First-principles data

Formula	Case	Theory	Remark	Result
(101)-oriented α-cristobalite SiO2 with a single-silanol surface concentration of 4.9 × 10¹⁴ cm⁻²	surface O atom (bonded to H and Si, and to Hf of the adsorbate; level with the adsorbate-free surface's top heavy atom) beside the adsorbed product of the step O-HfCl3* + MeNH2 → O-HfCl2(NHMe)* + HCl (earlier: HfCl4 binds at O-H and loses Cl as HCl), coverage = 0.61/nm2	HSE06 ΔSCF on r2SCAN+rVV10 geometries	its lab check passed, but had no case like this; the product may have lower forms	binding energy Eb of the oxygen 1s level with respect to the vacuum level of the surface without adsorbates (calibrated to one measured line) 539.57 eV; EB(O 1s) − EB(substrate O 1s) 1.62 eV
clean m-HfO2(-111)	surface O atom (bonded to 3 Hf; 0.5 Å below the surface's top heavy atom; one of 6 alike)	r2SCAN ΔSCF on r2SCAN+rVV10 geometries	its lab check passed, but had no case like this	O 1s binding energy (referenced to the vacuum level, calibrated to one measured line) 535.17 eV; EB(O 1s) − EB(substrate O 1s) -0.31 eV; O 1s CLS in the initial-state approximation, relative to the substrate peak -0.42 eV; O 1s final-state shift vs. the substrate line 0.11 eV
hydroxylated α-Al2O3 (0001) facet with bridge-bonded OH at a surface concentration of 15.3/nm²	O atom (in C8H8O2Ru; bonded to C; one of 2 alike) of the adsorbed product of the step Ru(chd)(CO)3 → Ru(chd)(CO)2* + CO (chd = 1,3-cyclohexadiene), coverage = 0.73/nm2	r2SCAN ΔSCF on r2SCAN+rVV10 geometries	its lab check passed, but had no case like this; the product may have lower forms	binding energy Eb of the oxygen 1s level with respect to the vacuum level of the surface without adsorbates (calibrated to one measured line) 537.34 eV; EB(O 1s) − EB(substrate O 1s) 3.10 eV; O 1s CLS in the initial-state approximation, relative to the substrate peak 3.18 eV; O 1s final-state shift vs. the substrate line -0.08 eV